- NiFr<sub>2</sub>H<sub>4</sub> (space group I4/mmm): r2SCAN m<sub>e</sub>* 0.51 m_0
- CuLuO<sub>2</sub> (space group R-3m), -2.4% axial strain in the [1-100] direction: TASK calculated direct gap E<sub>g</sub>,dir 3.628 eV
- tetragonal CHN: RPA@r2SCAN E<sub>form</sub> 0.29 eV per atom
- Al2Ge2O7 (space group C2/c): sX-LDA calculated band-gap energy 5.37 eV
- C26H10N4O4 (space group P-1): r2SCAN+D3(BJ) (remark: doubtful) hole effective mass (harmonic mean over directions) 0.859 m_0
- CuPt<sub>5</sub> (space group P-62m): SevenNet-l3i5 (machine-learned potential) volume per atom 15.2 Å³ per atom
- germanium carbide (GeC) (space group P3m1), in the unit cell of SiC: PBEsol density of states within about 0.2 eV of the Fermi energy 0.252 states/eV per atom
- ordered In<sub>0.4</sub>Ga<sub>0.6</sub>As<sub>0.6</sub>Sb<sub>0.4</sub> (space group R3m), +1.5% axial strain in the [0001] direction: optPBE-vdW ΔE vs. the undeformed cell 1.638 meV/atom, uniaxial tensile stress (negative in compression) 1.248 GPa
- Cr<sub>5</sub>V<sub>3</sub> (space group Im-3m): HSE06 density of states within about 0.2 eV of the Fermi energy 0.385 states/eV per atom
- GdInS2 (space group R-3m): PBEsol E<sub>form</sub> -1.41 eV per atom
- In<sub>3</sub>Zr<sub>2</sub>Hf<sub>3</sub> (space group Immm): PBEsol bulk elastic modulus 109 GPa
- Cu3AgZn2Si2Te8 (space group C2): HSE06 volume per atom 27.6 Å³ per atom
- BiLi<sub>2</sub>TlCl<sub>6</sub> (space group R-3), under 2 GPa pressure: r2SCAN calculated direct gap E<sub>g</sub>,dir 3.511 eV
- Hg<sub>3</sub>S<sub>2</sub>Te (space group P6<sub>3</sub>mc): PBEsol bulk elastic modulus 51 GPa
- Cu<sub>7</sub>Ru (space group Fm-3m): PBEsol volume per atom 11.7 Å³ per atom
- Al<sub>2</sub>CuNiCo (space group P3m1), under 6 GPa pressure: r2SCAN volume per atom 12.5 Å³ per atom
- InAlNi<sub>2</sub>Ca (space group I-4m2): MACE-MPA-0 (machine-learned potential) (remark: without LO-TO splitting) top zone-centre optical mode 223 cm⁻¹
- CsCl-type indium monoselenide: MS0 E<sub>form</sub> -0.10 eV per atom; vs experimental value: InSe (rhombohedral, R3m): formation enthalpy -118 kJ/mol (298 K)
- W<sub>2</sub>Ca<sub>6</sub>N<sub>6</sub>O (space group R-3): DD-r2SCANH E<sub>onset</sub> (α = 10 μm⁻¹) 2.920 eV, spectral reflectance at 589 nm 18.77 %, real part of the complex refractive index at 589 nm 2.529, k (589 nm) 0.000, real part of the complex refractive index at 193 nm 2.534, k (193 nm) 1.220
- CoAl2 (space group Fm-3m): PBEsol bulk elastic modulus 125 GPa
- Cs<sub>3</sub>O<sub>4</sub>F (space group I4/mmm), under 4 GPa pressure: PBEsol volume per atom 20.5 Å³ per atom
- AgH2OCl (space group Pmma), -1% biaxial strain in the (001) plane: DD-r2SCANH calculated band-gap energy 4.32 eV
- Sr2Sc2O5 (space group P4/mmm): MS2 volume per atom 14.6 Å³ per atom
- CsKLaBiS4 (space group P2/m), on the lattice of CsKLaBiSe4: sX-LDA calculated band-gap energy 2.09 eV